{"formula": "Tl2ClI", "sg": "Amm2, no. 38", "case": "(001) in-plane biaxial strain of -1.6%", "xc": "HSE06@PBE", "calculated E_gap [eV]": 2.00}
{"formula": "Na3OCl", "sg": "Pm-3m", "case": "-1% biaxial strain in the (111) plane", "xc": "PBEsol", "mh* (harmonic average over directions) [m₀]": 1.633, "total energy per atom referenced to zero strain [meV atom⁻¹]": 0.877, "mean in-plane stress (negative in compression) [GPa]": -0.701}
{"formula": "HFeO2", "sg": "Cmcm, no. 63", "xc": "PBEsol", "remark": "not the ground state", "magnetic moment [μ_B/atom]": 0.93}
{"formula": "SnGe3Se4", "sg": "Pm", "case": "-3% biaxial strain in the (001) plane", "xc": "PBE0", "remark": "doubtful: the step to a band edge, which was taken from another method's bands, may not hold here", "calculated E_gap [eV]": 1.12}